Computed values

Pca2_1 HfO$_{2}$ (001) slab in vacuum (6 cation layers), polar axis c, at -3% biaxial strain, bare, faces named by its polarization as cut by r2SCAN+rVV10 (remark: not checked against measurements) => relative energy of the identically strained bulk counterpart (unstrained monoclinic P21/c bulk taken as zero) 145.9 meV per cation
vacuum-separated Hf$_{0.5}$Zr$_{0.5}$O$_{2}$ (100) slab containing 8 cation planes and constructed from the tetragonal structure (space group P42/nmc), indexed on a 3.6 × 3.6 × 5.2 Å cell, Hf and Zr in alternate planes, at +1.5% biaxial strain, bare by r2SCAN on r2SCAN+rVV10 geometries (remark: not checked against measurements) => relative energy of the identically strained bulk counterpart (unstrained monoclinic P21/c bulk taken as zero) 120.3 meV per cation